Calculated properties

LDA predicts that ordered ZrS₀.₅TeSe₀.₅ in Cm, monoclinic (remark: doubtful: it includes the strain energy of another functional's geometry) has an energy of mixing from Zr2SSe3 and Zr2STe3 in the Cm structure of -1.219 meV/atom.
HSE06+D3(BJ) gives Zr4S2TeSe5 in P1 (remark: doubtful: it includes the strain energy of another functional's geometry) an energy of mixing from Zr2SSe3 and Zr2STe3 in the Cm structure of 6.797 meV/atom.